- Cu$_{2}$ZnF$_{6}$ (space group Pnnm): r2SCAN+U field gradient Vzz (Cu) -24.1 ×10²¹ V/m², field gradient's asymmetry (Cu) 0.03, quadrupole coupling size (Cu) 128 MHz, highest NQR line (Cu) 64.0 MHz, field gradient Vzz (Zn) 4.25 ×10²¹ V/m², field gradient's asymmetry (Zn) 0.02
- BaPd2P3 (space group P21/c): DFT (r2SCAN) field gradient Vzz (Ba) -13.7 ×10²¹ V/m², field gradient's asymmetry (Ba) 0.20, quadrupole coupling size (Ba) 78.5 MHz, highest NQR line (Ba) 39.5 MHz
- FeNi$_{2}$B (space group Pnma): DFT (r2SCAN) field gradient Vzz (Fe) -4.29 ×10²¹ V/m², field gradient's asymmetry (Fe) 0.45, field gradient Vzz (Ni) 1.59 ×10²¹ V/m², field gradient's asymmetry (Ni) 0.46, quadrupole coupling size (Ni) 6.23 MHz, highest NQR line (Ni) 3.22 MHz
- RbAu(SeO$_{4}$)$_{2}$ (space group C2/m): DFT (r2SCAN) field gradient Vzz (Rb) 5.27 ×10²¹ V/m², field gradient's asymmetry (Rb) 0.04, quadrupole coupling size (Rb) 17.0 MHz, highest NQR line (Rb) 8.51 MHz, field gradient Vzz (Se) -12.0 ×10²¹ V/m², field gradient's asymmetry (Se) 0.47